DFT results

Calculations on Chevrel-phase Mo6US8 with DFT-PBEsol yield a lattice constant a of 8.873 Å, a lattice constant c of 11.32 Å, a density of 6.907 g/cm³, a mean distance to the nearest neighbour of 2.419 Å, a shortest distance from U to its first shell of neighbours of 2.709 Å and a longest distance from U to its first shell of neighbours of 2.876 Å. In the lab, it shows a = 9.05, c = 11.32 Å (rhombohedral, hexagonal axes).